First-principles data

When Ba5AgIn2 (No. 140) is calculated with r²SCAN, the ρλ figure of merit along the worst transport axis is 54.9 ×10⁻¹⁶ Ω m².
When Cs6VP4 (No. 186) is calculated with r²SCAN, the magnetic transition temperature (MFA) is 128 K and the θCW is 27 K.
We ran HSE06 with spin–orbit coupling on holes in Rb2LaNb2O7Cl (P4/mmm) and found that its Seebeck coefficient at 600 K and a carrier concentration of 1e+18 cm⁻³ is 771 μV K⁻¹, its Seebeck coefficient at 600 K and a carrier concentration of 1e+19 cm⁻³ is 572 μV K⁻¹, its Seebeck coefficient at 600 K and a carrier concentration of 1e+20 cm⁻³ is 374 μV K⁻¹ and its Seebeck coefficient at 600 K and a carrier concentration of 1e+21 cm⁻³ is 173 μV K⁻¹.
When BaGa2SiS6 (P1) is calculated with r²SCAN, the vibrational free energy at 298 K is -3 meV per atom.
When RuRh4Pt7 (P-3m1) is calculated with r²SCAN with spin–orbit coupling, the E_MCA is 0.22 meV per magnetic atom.
We ran r²SCAN on V4CuAuC2 (No. 187) and found that its size of the Au NMR quadrupolar coupling CQ is 247 MHz, its highest zero-field quadrupole resonance frequency of the Au nuclei is 123 MHz and its main component Vzz of the EFG tensor at C is 0.05 ×10²¹ V/m².
We ran r²SCAN on Y4C2Sb (No. 63) and found that its ρλ figure of merit along the worst transport axis is 860 ×10⁻¹⁶ Ω m².
When HIO3 (No. 19) is calculated with r²SCAN+rVV10, the rms vibrational amplitude of hydrogen along a single axis at T = 298 K is 0.169 angstrom, the rms vibrational amplitude of iodine along a single axis at T = 298 K is 0.091 angstrom and the rms vibrational amplitude of oxygen along a single axis at T = 298 K is 0.116 angstrom.
We ran r²SCAN on GdIrSi (No. 62) and found that its size of the Ir NMR quadrupolar coupling CQ is 250 MHz and its highest zero-field quadrupole resonance frequency of the Ir nuclei is 143 MHz.
We ran r²SCAN on BaAuZn2Ga (No. 44) and found that its size of the Au NMR quadrupolar coupling CQ is 377 MHz and its highest zero-field quadrupole resonance frequency of the Au nuclei is 195 MHz.
When the 193Ir Mössbauer spectrum of ZrIr4Zn2Ga (P4/mmm) is calculated with r²SCAN, the quadrupole splitting ΔEQ of Ir is 0.66 mm/s, the main component Vzz of the EFG tensor at Ir is 4.16 ×10²¹ V/m² and the EFG asymmetry parameter η at the Ir site is 0.46.
We ran r²SCAN+rVV10 with HSE06 band edges on cubic GeTe(100) with a tetragonal BiOF(001) overlayer (remark: this method missed its lab check) and found that its conduction band offset of BiOF with respect to GeTe is 0.62 eV.
When the 193Ir Mössbauer spectrum of SrIrB (Cmce) is calculated with r²SCAN, the quadrupole splitting ΔEQ of Ir is -8.73 mm/s, the main component Vzz of the EFG tensor at Ir is -56.2 ×10²¹ V/m² and the EFG asymmetry parameter η at the Ir site is 0.21.
We ran r²SCAN with HSE06 band edges on the point defect Si_Sb in Bi2CuSbO6 (No. 14) (in the growth environment that most promotes this defect) (remark: further charges may be stable) and found that its defect formation energy E^f for a mid-gap Fermi level is 0.86 eV.
We ran r²SCAN with HSE06 band edges on the point defect Sc_i in orthorhombic LaScO3 (No. 62) (in the growth environment that most promotes this defect) and found that its formation energy (charge +1, Fermi level at VBM) is 0.80 eV.
We ran r²SCAN with spin–orbit coupling on TlYCrCl6 (No. 5) and found that its μ_orb of Cr (spins ∥ b) is -0.009 Bohr magnetons.